Computed values

PBEsol predicts that MnFeNi6 (space group P4/mmm) (at 10 gigapascals) has a unit-cell edge length a of 3.447 Å, a cell length c of 13.82 Å, a ρ of 9.361 g/cm³, an average nearest-neighbor distance ⟨dNN⟩ of 2.428 Å, a minimum first-shell distance around Fe of 2.419 Å and a maximum distance from Fe to its first-shell neighbors of 2.439 Å. PBEsol gives AlCu (space group R-3m) (ε_[0001] = -1.2%, uniaxial) a unit-cell edge length a of 2.760 Å, a cell length c of 12.07 Å, a ρ of 5.667 g/cm³, an average nearest-neighbor distance ⟨dNN⟩ of 2.566 Å, a minimum first-shell distance around Al of 2.566 Å and a maximum distance from Al to its first-shell neighbors of 2.760 Å. When unstrained AlCu (body-centered orthorhombic) is measured, the density is 5.13 g/cm³. PBEsol gives ordered Sc0.5Al0.5N (space group R3m) a unit-cell edge length a of 3.249 Å, a cell length c of 16.18 Å, a ρ of 3.366 g/cm³, an average nearest-neighbor distance ⟨dNN⟩ of 1.948 Å, a minimum first-shell distance around N of 1.896 Å and a maximum distance from N to its first-shell neighbors of 2.123 Å. r2SCAN gives Sc2AlN3 (space group Immm) (biaxial ε∥ = +3%, (001) plane) a unit-cell edge length a of 3.164 Å, a lattice parameter b of 4.579 Å, a cell length c of 9.106 Å, a ρ of 4.001 g/cm³, an average nearest-neighbor distance ⟨dNN⟩ of 2.157 Å and a minimum first-shell distance around N of 2.121 Å. PBEsol gives NiAs-type AlAs (space group P63/mmc) a unit-cell edge length a of 3.732 Å, a cell length c of 5.968 Å, a ρ of 4.702 g/cm³ and an average nearest-neighbor distance ⟨dNN⟩ of 2.621 Å. When AlAs (cubic, F-43m) is measured, the density is 3.76 g/cm³ (300 K). PBE gives NiAuSi4 (space group P4/mmm) (at 4.5 gigapascals) a unit-cell edge length a of 3.856 Å, a cell length c of 6.176 Å, a ρ of 6.654 g/cm³, an average nearest-neighbor distance ⟨dNN⟩ of 2.397 Å, a minimum first-shell distance around Au of 2.590 Å and a maximum distance from Au to its first-shell neighbors of 2.590 Å. PBE gives TmPrFe2Si4 (space group Immm) a unit-cell edge length a of 4.014 Å, a lattice parameter b of 8.548 Å and a cell length c of 15.80 Å. PBE gives ordered Hg0.375Zn0.625Se (space group Pm) a unit-cell edge length a of 7.267 Å, a lattice parameter b of 4.182 Å, a cell length c of 13.97 Å, a ρ of 6.193 g/cm³, an average nearest-neighbor distance ⟨dNN⟩ of 2.526 Å and a conventional-cell β of 99.87 deg. PBEsol gives Pt2GeSi (space group Pmc21) a unit-cell edge length a of 3.655 Å, a lattice parameter b of 6.019 Å, a cell length c of 5.656 Å, a ρ of 13.10 g/cm³ and an average nearest-neighbor distance ⟨dNN⟩ of 2.436 Å. PBE predicts that Cd4HgS2Te3 (space group Cm) has a unit-cell edge length a of 14.92 Å, a lattice parameter b of 4.503 Å, a cell length c of 11.00 Å, a ρ of 5.695 g/cm³, an average nearest-neighbor distance ⟨dNN⟩ of 2.662 Å and a conventional-cell β of 120.0 deg. PBEsol gives TiVSi4 (space group Amm2) (biaxial ε∥ = +2.4%, (001) plane) a unit-cell edge length a of 3.637 Å, a lattice parameter b of 3.537 Å, a cell length c of 12.79 Å, a ρ of 4.261 g/cm³, an average nearest-neighbor distance ⟨dNN⟩ of 2.510 Å and a minimum first-shell distance around Ti of 2.594 Å. PBE+U gives Cr2SbO6 (space group P42/mnm) a unit-cell edge length a of 4.610 Å and a cell length c of 9.209 Å. PBEsol gives RbC8 (space group P6/mmm) a unit-cell edge length a of 4.962 Å, a cell length c of 5.608 Å, a ρ of 2.521 g/cm³ and an average nearest-neighbor distance ⟨dNN⟩ of 1.623 Å. PBE predicts that KFe2S6 (space group Fd-3m) (at 8 gigapascals) (remark: not the ground state) has a unit-cell edge length a of 10.89 Å, a ρ of 3.532 g/cm³, an average nearest-neighbor distance ⟨dNN⟩ of 2.298 Å, a minimum first-shell distance around Fe of 2.211 Å, a maximum distance from Fe to its first-shell neighbors of 2.211 Å and a dilatation ΔV/V of -13.58 %. r2SCAN predicts that Ag3Zn3Sn2 (space group Pm) (biaxial ε∥ = +0.5%, (010) plane) has a unit-cell edge length a of 5.708 Å, a lattice parameter b of 4.287 Å, a cell length c of 6.199 Å, a ρ of 8.290 g/cm³ and an average nearest-neighbor distance ⟨dNN⟩ of 2.739 Å. PBE+D3(BJ) gives HfVPtTe6 (space group P3m1) (biaxial ε∥ = +0.75%, (0001) plane) a unit-cell edge length a of 3.932 Å, a cell length c of 17.65 Å, a ρ of 8.364 g/cm³, an average nearest-neighbor distance ⟨dNN⟩ of 2.761 Å, a minimum first-shell distance around Pt of 2.671 Å and a maximum distance from Pt to its first-shell neighbors of 2.676 Å.